{"compound": "Ga₂SrAs₂O₇", "space_group": "R32, no. 155", "method": "DFT-HSE06", "calculated lowest direct bandgap [eV]": 5.52, "calculated E_gap with SO coupling [eV]": 5.38}
{"compound": "β-K2CO3", "space_group": "C2/c", "method": "GW (G₀W₀@r²SCAN)", "calculated lowest direct bandgap [eV]": 7.46, "quasiparticle renormalization factor Z at the VBM": 0.80, "quasi-particle pole strength at the conduction band bottom": 0.88}